Computed values

crystal; system; method; a_iso(¹⁷O) [MHz]; anisotropic part b of the ¹⁷O hyperfine interaction (A∥ = a_iso + 2b) [MHz]; ¹⁷O nuclear quadrupole coupling e²Qq/h [MHz]; spin density integrated over the atom's Voronoi cell [electrons]
m-HfO2; Lu at the Hf position paired with Ta at the Hf position, charge -1, spin 1/2, about C1 symmetry, nucleus: O with 1 Ta at 2.03 Å and 2 Hf at 2.07 to 2.12 Å, 2.03 Å from the atom with the most spin; DD-PBE0 on HSE06 geometries; 3.85; -3.27; -1.63; 0.035